Computed values

1. alpha-HfNI, orbitals: Hf I N: r²SCAN+D4 monolayer CBM N(p) fraction 0.0 %